First-principles data

When triclinic Sn2MnPbCl8 (P-1) is calculated with r²SCAN+U+rVV10, the Curie–Weiss temperature is -3.4 K.
When triclinic Hf2Ag3F14 (P-1) is calculated with r2SCAN, the modulus of rigidity is 20.6 GPa, the Young's modulus E is 52.3 GPa, the Poisson's ratio (μ) is 0.27, the crystal density is 5.60 g/cm^3, the bulk modulus (K) is 34.2 GPa and the elastic anisotropy (universal index) is 9.4.
We ran r2SCAN on monoclinic Tm2Na2B2TeO10 (P21/c) and found that its electron effective mass m* is 0.70 m_e.
We ran r2SCAN on hexagonal AgCe3GeS7 (P63) and found that its average volume per atom is 22.8 Å³/atom.